When gaseous TiCp(NH2)3 (name: triamido(cyclopentadienyl)titanium) is calculated with G0W0@ωB97X-D3(BJ)//ωB97X-D3(BJ) (remark: not checked against measurements), the EB of occupied level 7 (numbered from the HOMO, degenerate levels grouped) is 13.2 eV, the EB of occupied level 8 (numbered from the HOMO, degenerate levels grouped) is 13.6 eV, the EB of occupied level 9 (numbered from the HOMO, degenerate levels grouped) is 13.8 eV, the EB of occupied level 10 (numbered from the HOMO, degenerate levels grouped) is 15.4 eV, the EB of occupied level 11 (numbered from the HOMO, degenerate levels grouped) is 15.6 eV and the EB of occupied level 12 (numbered from the HOMO, degenerate levels grouped) is 17.6 eV.
We ran G0W0@ωB97X-D3(BJ)//ωB97X-D3(BJ) on gaseous Ru(allyl)I(CO)2 (name: (allyl)dicarbonyliodoruthenium) (remark: not checked against measurements) and found that its EB of occupied level 7 (numbered from the HOMO, degenerate levels grouped) is 12.3 eV, its EB of occupied level 8 (numbered from the HOMO, degenerate levels grouped) is 14.2 eV, its EB of occupied level 9 (numbered from the HOMO, degenerate levels grouped) is 15.5 eV, its EB of occupied level 10 (numbered from the HOMO, degenerate levels grouped) is 16.0 eV, its EB of occupied level 11 (numbered from the HOMO, degenerate levels grouped) is 16.2 eV and its EB of occupied level 12 (numbered from the HOMO, degenerate levels grouped) is 16.6 eV.